DFT results

Fr₂NbSeCl₅ (space group I4mm) / revM06 / calculated smallest direct gap: 4.587 eV
silver(I) hexafluoroantimonate (space group R-3) / HISS / calculated smallest direct gap: 5.140 eV
TlCdRhCl₆ (space group P312), +1% equibiaxial strain in (10-10), other strain components zero / HISS+SOC / calculated smallest direct gap: 4.052 eV / energy relative to the unstrained cell: 0.802 meV/atom / mean in-plane stress, positive in tension: 0.437 GPa
MgCu₂SiS₂Se₂ (space group Fmm2) / optB88-vdW / calculated smallest direct gap: 1.088 eV